- tetragonal TlBrF4 (I4/mcm): r2SCAN+rVV10 theoretical density 5.36 g/cm^3, ΔE vs. competing phases 236 meV/atom, atomisation energy per atom 2.58 eV per atom